First-principles data

1. tBuNH2 adsorbed on β-Si3N4(0001) with 6.0 NH2 and 6.0 NH per nm², coverage 0.67 × 10¹⁴ cm⁻², molecular state: RPBE-D3//r²SCAN+rVV10 (remark: not checked against measurements) adsorption energy E_ads (negative = exothermic) -0.53 eV
2. bare m-ZrO₂(-111) surface, Cl atom (bonded to Zr of the surface) of reacted Si2Cl6 (split into Cl4Si2 (on O and Zr) and 2 × Cl (on Zr)), coverage 0.75 × 10¹⁴ cm⁻²: r²SCAN+rVV10 (remark: other products may be lower) Cl–Zr bond length to the surface 2.54 angstrom, z − z(top heavy atom of the adsorbate-free surface) 0.9 angstrom
3. the aqueous cleavage of the Si-N bond of Si(NHSiH3)(NH2)2-NHSiH3 (a cluster model of silicon nitride) by OH⁻, 3 further explicit waters, etchant at 1 mol/L, associative path: LC-ωPBE-D3(BJ)/SMD//B3LYP-D4 (remark: this method missed its lab check; the change with temperature is unreliable; ωB97M-V's Si-N barriers are far below those from measured etch rates) log10 of the reaction rate per bond in 1/s from the Eyring equation at 80 °C with 1 M etchant 1.9
4. [NbO(OH)₃(H₂O)₂](aq) + C₂H₄O₂ ⇌ [NbO(C₂H₃O₂)(OH)₂(H₂O)](aq) + 2 H₂O, ligand, in any protonation state: acetate: ωB97M-V/SMD//B3LYP-D4 with no outer waters (remark: not checked against measurements, and ωB97M-V/SMD's mean absolute error on binding constants is 8.1 log units) log K at 25 °C 3.5, ΔrG° at 25 °C -19.8 kJ mol⁻¹
5. isolated neutral Kr–Sb atom pair, most stable electronic state found, E = 0 for the dissociated atoms: scalar-relativistic MP2 (remark: not checked against measurements) two-body interaction energy at 0.4 Å separation 5186.0 eV, two-body interaction energy at 0.45 Å separation 3663.1 eV, two-body interaction energy at 0.5 Å separation 2674.0 eV, two-body interaction energy at 0.6 Å separation 1538.9 eV, two-body interaction energy at 0.7 Å separation 933.8 eV, two-body interaction energy at 0.8 Å separation 569.8 eV
6. 3C-SiC [F-43m], Ru on C's site: DD-RSH-CAM Ru–Si nearest-neighbour bond length for charge +2 2.20 angstrom, off-center displacement of Ru (charge state +2) 0.89 angstrom, Ru–Si nearest-neighbour bond length for charge +1 2.15 angstrom, off-center displacement of Ru (charge state +1) 0.96 angstrom, Ru–Si nearest-neighbour bond length for charge 0 2.15 angstrom, off-center displacement of Ru (charge state 0) 0.00 angstrom
7. wurtzite Al₀.₇₅Sc₀.₂₅N doped with 16.7% In on the cation sites, zero pressure, one Al₂₈Sc₁₂In₈N₄₈ SQS, single-domain state: r²SCAN (remark: not checked against measurements) piezoelectric coefficient e33 1.87 C m⁻², piezoelectric coefficient e31 -0.64 C m⁻², piezoelectric coefficient e15 -0.30 C m⁻², thin-film piezoelectric stress constant e31,f (clamped) -1.55 C m⁻²
8. a-InGaZnO (In:Ga:Zn = 4:1:1), O atom (bonded to 2 In and 2 Zn; to 2 In and 1 Zn without the defect; 3.65 Å from the defect) at an O vacancy holding one H (charge -1; as H on metal; the missing O was bonded to 4 In; nearest metals Ga at 1.7 Å, In at 1.7 Å, In at 1.8 Å, In at 3.2 Å and Zn at 3.6 Å): r²SCAN (remark: such values missed their lab check; a learned potential made the glass; it may ionize in a larger cell; metals trap two of the electrons, and in HSE06 such forms are almost never as stable as charge +1) ¹⁷O QCC (C_Q) 4.24 MHz, electric field gradient asymmetry parameter 0.41
9. aluminum nitride, gallium dopant on an aluminum site (GaAl), neutral, defect concentration 1 × 10²⁰ cm⁻³: HSE06 (partly with r²SCAN force constants) + T-matrix and Boltzmann transport (remark: the same calculation in r2SCAN missed its lab check) avg. phonon-defect scattering rate (ΔIFC only, f = 2 THz) 0.0050 ns⁻¹, avg. phonon-defect scattering rate (ΔIFC only, f = 3 THz) 0.026 ns⁻¹, avg. phonon-defect scattering rate (ΔIFC only, f = 4 THz) 0.088 ns⁻¹, avg. phonon-defect scattering rate (ΔIFC only, f = 6 THz) 0.78 ns⁻¹, avg. phonon-defect scattering rate (ΔIFC only, f = 8 THz) 6.5 ns⁻¹, avg. phonon-defect scattering rate (ΔIFC only, f = 12 THz) 4.8 ns⁻¹
10. the reaction CH3CH2CH2CH2* → CH3CH2CH2CH* + H* on Si-terminated C54-TiSi2(111): rev-vdW-DF2 carbon-hydrogen distance in the activated complex (bond being broken) 1.72 angstrom, modulus of the imaginary harmonic frequency of the transition structure on a rigid slab 844 1/cm, net atomic Bader charges summed over the adsorbate in the transition state -1.16 e, zero-point energy correction to the forward activation energy -0.15 eV
11. the gas-phase protolysis Ir(acac)(CO)2 + HI → IrI(CO)2 + Hacac, Hacac: acetylacetone (enol), acac: acetylacetonate: transition-state theory with Eckart tunneling on ωB97M-V//ωB97X-D3(BJ) (remark: this method missed its lab check on rates) log10 P_rxn (per collision, T = 100 °C, high-pressure limit) -11.7, log10 P_rxn (per collision, T = 200 °C, high-pressure limit) -10.1, log10 P_rxn (per collision, T = 300 °C, high-pressure limit) -9.1, log10 P_rxn (per collision, T = 400 °C, high-pressure limit) -8.3
12. tetragonal (P42/nmc) Hf₀.₅Zr₀.₅O₂:Y with Y at a cation-site fraction of 6.25% and compensating V_O at an O-site fraction of 1.56%, epitaxial constraint: polar phase (111), biaxial strain +2%, orientation of lowest energy for this phase, 1 SQS, Hf₁₅Zr₁₅Y₂O₆₃: r²SCAN+rVV10 (remark: the tetragonal cell is distorted, and is tetragonal only on average) mean Born effective charge on Y atoms 3.96 e, mean Born effective charge on Hf atoms 5.18 e, mean Born effective charge on Zr atoms 5.32 e, mean Born effective charge on O atoms -2.63 e